Calculated properties

Within PBEsol, monoclinic Ba4AsSe2Br (space group P2/m, no. 10) is found to have a formation energy of -1.85 eV/atom.

Within PET-OMAD-S (machine-learned potential), rhombohedral AgCu (space group R-3m, no. 166) is found to have a formation energy of 0.12 eV/atom.

Within LDA, triclinic ZnCdHgO3 (space group P1, no. 1) is found to have a formation energy of -1.18 eV/atom.

HfMnPtRh (space group F-43m) was studied in LDA, where its formation energy equals -0.50 eV/atom.

Within PET-MAD-S 1.6 (machine-learned potential), Na4BrCl3 (space group Pm-3m) is found to have a formation energy of -2.05 eV/atom.

monoclinic Sc2AgP2O (space group C2/m, no. 12) was studied in PBEsol, where its formation energy equals -1.58 eV/atom.

Within BEEF-vdW, LaTi2Si2C (space group P4/mmm) is found to have a formation energy of -0.77 eV/atom.

Within optB86b-vdW, orthorhombic HfTaTi2N4 (space group Pmm2, no. 25) is found to have a formation energy of -1.72 eV/atom.

orthorhombic WRu2Ag (space group Cmcm, no. 63) was studied in r2SCAN, where its formation energy equals 0.37 eV/atom.

Within AM05, cubic Zr3VRu4 (space group Im-3m, no. 229) (remark: doubtful: it includes the strain energy of another functional's geometry) is found to have a formation energy of -0.43 eV/atom.

rhombohedral Cd2Zn3Se3Te2 (space group R3m, no. 160) was studied in PET-OMat-S (machine-learned potential), where its formation energy equals -0.55 eV/atom.

Within GAM, monoclinic HfSnS2Se2 (space group Cm, no. 8) (remark: doubtful: it includes the strain energy of another functional's geometry) is found to have a formation energy of -0.54 eV/atom.

triclinic AgAlP2Se5S (space group P1, no. 1) was studied in rVV10, where its formation energy equals -0.31 eV/atom.

half-Heusler VCoGe was studied in r2SCAN, where its formation energy equals -0.39 eV/atom.

monoclinic BaGeS2 (space group Pm, no. 6) was studied in optB88-vdW, where its formation energy equals -1.45 eV/atom.

Within PBEsol, tetragonal ScRuCo2C (space group P4/mmm, no. 123) is found to have a formation energy of -0.35 eV/atom.

rhombohedral Bi2PS (space group R-3m, no. 166) was studied in RPA@r2SCAN (remark: doubtful: it includes the strain energy of another functional's geometry), where its formation energy equals -0.05 eV/atom.

Within PBEsol, monoclinic NaLa2TaS6 (space group P2_1/c, no. 14) is found to have a formation energy of -1.66 eV/atom.

cubic Sr2Ir (space group Fm-3m, no. 225) was studied in TM, where its formation energy equals 0.14 eV/atom.

cubic TiRuNiAl (space group F-43m, no. 216) was studied in RPA@r2SCAN, where its formation energy equals -0.66 eV/atom.

Within HSE06, cubic La2ZnSi (space group Fm-3m, no. 225) (remark: doubtful: it includes the strain energy of another functional's geometry) is found to have a formation energy of -0.50 eV/atom.

orthorhombic Zr2PtRuSi2 (space group Pmn2_1, no. 31) was studied in PET-OMAD-S (machine-learned potential), where its formation energy equals -1.11 eV/atom.

trigonal InGa5P6 (space group P31m, no. 157) was studied in SCAN+rVV10, where its formation energy equals -0.41 eV/atom.

Within WC, rhombohedral CsLaSTe (space group R3m, no. 160) is found to have a formation energy of -1.78 eV/atom.

tetragonal ZnHgS2 (space group I-42d, no. 122) was studied in PET-MAD-S 1.6 (machine-learned potential), where its formation energy equals -0.62 eV/atom.

Within MACE-MPA-0 (machine-learned potential), orthorhombic Co10SiGe (space group Imm2, no. 44) is found to have a formation energy of -0.10 eV/atom.

Within HSE06, Mo3CuAl4 (space group P4/mmm) (remark: doubtful: it includes the strain energy of another functional's geometry) is found to have a formation energy of -0.14 eV/atom.

orthorhombic HgSnBiSb (space group I2_12_12_1, no. 24) was studied in PET-OMat-S (machine-learned potential), where its formation energy equals 0.09 eV/atom.

TiWCN (space group I41md) was studied in vdW-DF2, where its formation energy equals -0.62 eV/atom.

Within LDA, vacancy-ordered double perovskite Cs2ZrBr6 (remark: doubtful: it includes the strain energy of another functional's geometry) is found to have a formation energy of -1.97 eV/atom. When it is measured, the formation enthalpy is -1665 kJ/mol (298 K).

Within r2SCAN+SOC, orthorhombic Ir2PtZn4 (space group Cmmm, no. 65) is found to have a formation energy of -0.31 eV/atom.

Within PET-MAD-S 1.6 (machine-learned potential), cubic LiMgZrAu (space group F-43m, no. 216) is found to have a formation energy of -0.42 eV/atom.